Simulation summary

HSE06 hybrid DFT predicts that an Y dopant on a Si site in 4H-silicon carbide in P63mc, #186 (4H polytype, charge 0, spin 1/2, on the quasi-cubic site of Si, about Cs symmetry, nucleus: C with 3 Si at 1.81 to 1.83 Å and 1 Y at 2.20 Å, 3.77 Å from the atom with the most spin, mean of 2 alike) has a smallest-magnitude principal value of the ¹³C hyperfine tensor of -0.75 MHz, a middle principal component of the carbon-13 HFC tensor (ordered by magnitude) of -1.46 MHz, a largest-magnitude principal value of the ¹³C hyperfine tensor of 10.6 MHz and a core contribution to A_iso(¹³C) of -4.47 MHz.